When rhombohedral HgS2Ta in R-3m, no. 166 is calculated with r2SCAN+rVV10, the imaginary part of the interband dielectric function at 0.5 eV is 4.3, the imaginary part of the interband dielectric function at 0.75 eV is 5.5, the imaginary part of the interband dielectric function at 1 eV is 6.9, the imaginary part of the interband dielectric function at 1.25 eV is 12, the imaginary part of the interband dielectric function at 1.5 eV is 12 and the imaginary part of the interband dielectric function at 2 eV is 12.

We ran DFT (r2SCAN) on tetragonal TeZr3 in P4/mmm, no. 123 and found that its optical dielectric constant (real part, 633 nm) is 1.9 and its imaginary permittivity ε″ at 633 nm is 21.

When Ca2Ag9Zn3 in C222 is calculated with DFT (r2SCAN), the imaginary part of the interband dielectric function at 3 eV is 4.4 and the imaginary part of the interband dielectric function at 5 eV is 4.3.

When monoclinic AgCl6InTl in C2, no. 5 is calculated with r2SCAN+rVV10, the mean atoms-in-molecules (AIM) basin volume for Tl is 31.2 Å3, the mean atoms-in-molecules (AIM) basin volume for Ag is 16.9 Å3, the mean atoms-in-molecules (AIM) basin volume for In is 13.8 Å3 and the mean atoms-in-molecules (AIM) basin volume for Cl is 31.4 Å3.

We ran hybrid DFT (HSE06) on tetragonal GaMgMnO4 in P4122, no. 91 and found that its calculated E_g (direct) is 3.04 eV.

When tetragonal Fe3Ru in P4/mmm, no. 123 is calculated with DFT (r2SCAN), the reflectance trough wavelength is 480 nm and the reflectance at the dip minimum is 55 %.

When tetragonal Mg3Sc5 in P4/mmm, no. 123 is calculated with DFT (r2SCAN), the C11 is 101 GPa, the C12 is 10.6 GPa, the C13 is 45.7 GPa, the C33 is 59.0 GPa, the C44 is 57.9 GPa and the C66 is 20.8 GPa.

When Rb2CaCrCl6 in I4/mmm is calculated with r2SCAN+U+rVV10, the electron effective mass m_n* (density of states) is 4.8 m0, the effective density of states in the conduction band at 300 K is 2.6e+20 per cm³, the energy offset of the next same-spin conduction band is 2.02 eV, the hole mass is 2.7 m0, the density of states effective mass of holes is 5.6 m0 and the valence-band effective DOS at 300 K is 3.4e+20 per cm³.